First-principles data

LB4 [Imm2]; DFT-HSE06; theoretical band gap: 6.29 eV [lab value: Li2B4O7 (I41cd): optical gap 7.3 eV (absorption edge)]
AuLiO₂ [C2/m]; DFT-r2SCAN; largest atomic moment: 0.52 μB; magnetisation: 0.00 T; size of the spin polarisation at Fermi level: 0.0 %; lead of parallel spins over the best other order: -15 meV per magnetic atom
GaLi₂Rh [F-43m]; DFT-PBE; energy of formation: -0.48 eV per atom
KScP2S7 [C2]; HSEsol; net moment: 0.00 μB per atom
ScTiGa [P63/mmc]; DFT-PBE; largest atomic moment: 0.97 μB; magnetisation: 0.00 T; size of the spin polarisation at Fermi level: 0.0 %; lead of parallel spins over the best other order: -5 meV per magnetic atom
PbIBr [Pnma]; DFT-PBE; energy of formation: -0.81 eV per atom
Zr2Tl3Ge2Te2 [I4/mmm]; DFT-r2SCAN; density: 8.73 g/cm³; cohesive energy: 3.90 eV/atom; states at Fermi level: 0.38 per eV per atom
HgVO3 [P-1]; r2SCAN+rVV10; volume: 13.7 Å³ per atom
Lu₂O₅V [C2/m]; DFT-r2SCAN; largest atomic moment: 0.70 μB; magnetisation: 0.00 T; lead of parallel spins over the best other order: -58.8 meV per magnetic atom
BaCaSn [P63/mmc]; optB86b-vdW; net moment: 0.00 μB per atom
Ba2ZrTiS6 [P3m1]; r2SCAN+rVV10; volume: 24.1 Å³ per atom
KMnHO [Cc]; r2SCAN+rVV10; largest atomic moment: 3.43 μB; magnetisation: 0.00 T; lead of parallel spins over the best other order: -184.3 meV per magnetic atom
YRh2H6 [C2/m]; DFT-r2SCAN; volume: 9.0 Å³ per atom
La₂Ni₂O₅ [P4₂/m]; DFT-PBE; volume: 13.4 Å³ per atom
LiS₂Sb [R-3m]; rev-vdW-DF2; net moment: 0.00 μB per atom
GeNiTe [P2₁/c], NSP calculation; DFT-r2SCAN; theoretical band gap: 0.00 eV
AgLaO₂ [R-3m]; r2SCAN+rVV10; shear modulus: 22 GPa; Young's modulus: 61 GPa
PtRb₆S₂ [Immm]; DFT-HSE06; theoretical band gap: 2.76 eV
Tl3LuNb2O8 [P-3m1]; r2SCAN+rVV10; volume: 17.4 Å³ per atom
GdHS [P63/mmc]; DFT-PBE; volume: 15.7 Å³ per atom
AgMoNaO₄ [C2/c]; DFT-r2SCAN; energy of formation: -1.75 eV per atom
KNi₂Sb₂ [C2/m]; DFT-r2SCAN; energy of formation: -0.28 eV per atom
ZrTiCo2 [Fm-3m]; DFT-r2SCAN; shear modulus: 69.4 GPa; Young's modulus: 179 GPa
Cr2TiO5 [P-1]; r2SCAN+U; energy of formation: -2.71 eV per atom
zirconium oxydifluoride [Imma]; DFT-PBE; net moment: 0.00 μB per atom
Cu₄DyPb [F-43m]; DFT-r2SCAN; volume: 16.2 Å³ per atom
CsNO2 [P3121]; r2SCAN+rVV10; volume: 19.9 Å³ per atom
LaRh₆Si₄ [P-6m2]; DFT-r2SCAN; volume: 14.8 Å³ per atom
inverse spinel cupric ferrite [Imma]; r2SCAN+rVV10; net moment: 1.57 μB per atom [lab value: CuFe2O4 (inverse spinel, Fd-3m): saturation moment per atom 0.186 μB]
CaCo4O5 [R-3m]; r2SCAN+U; largest atomic moment: 2.62 μB; magnetisation: 0.00 T; lead of parallel spins over the best other order: -44.8 meV per magnetic atom
strontium lutetium oxide [Pnma]; DFT-PBEsol; net moment: 0.00 μB per atom
ordered BaMnSb₀.₅As₁.₅ [Imm2]; r2SCAN+rVV10; energy of formation: -0.97 eV per atom